Computed values

Task: estimate the r2SCAN meta-GGA result for RhVGe (No. 129).
Answer: interband ε2 (0.5 eV) 22, interband ε2 (0.75 eV) 19, interband ε2 (1 eV) 32, interband ε2 (1.25 eV) 42, interband ε2 (1.5 eV) 37 and interband ε2 (2 eV) 34

Task: estimate the r2SCAN meta-GGA result for In6YSr (No. 123).
Answer: colour CIELAB (L*) 90, colour CIELAB (a*) -1, colour CIELAB (b*) 4 and colour CIELAB (C*) 4

Q: What does r2SCAN shifted to the HSE06 gap give for K3Ac3NpO8 (R-3m)?
A: The refractive index at long wavelengths is 1.79, the electronic permittivity is 3.20, the refractive index at 589 nm is 1.82, the birefringence at long wavelengths is 0.104, the birefringence at 589 nm is 0.110 and the Abbe number is 30.

Q: What does r2SCAN meta-GGA give for Nb12PtSn3 (Pmmm)?
A: The interband ε2 (0.5 eV) is 110, the interband ε2 (0.75 eV) is 74, the interband ε2 (1 eV) is 51, the interband ε2 (1.25 eV) is 42, the interband ε2 (1.5 eV) is 36 and the interband ε2 (2 eV) is 30.

Task: estimate the r2SCAN+rVV10 shifted to the HSE06 gap result for Pd3As2S8 (No. 164).
Answer: refractive index at long wavelengths 2.70, electronic permittivity 7.29, refractive index at 589 nm 3.05, birefringence at long wavelengths 0.250, birefringence at 589 nm 0.223 and onset of direct absorption at 1 per μm 2.24 eV

Task: estimate the r2SCAN+rVV10 result for α-palladium chloride (No. 58).
Answer: mean Bader basin volume (Pd) 18.4 Å³ and mean Bader basin volume (Cl) 24.5 Å³

Q: What does r2SCAN+rVV10 give for bcc antimony?
A: The bulk modulus is 67 GPa.
When Sb (rhombohedral, R-3m) is measured, the bulk modulus is 38.2 GPa.

Task: estimate the r2SCAN meta-GGA result for cesium hexafluororhenate(IV) (No. 164).
Answer: electron density of states mass 22 m_e, effective density of conduction states at 300 K 2.7e+21 per cm³, distance to the next conduction band of its spin 0.01 eV, hole density of states mass 33 m_e, effective density of valence states at 300 K 4.7e+21 per cm³ and distance to the next valence band of its spin 0.00 eV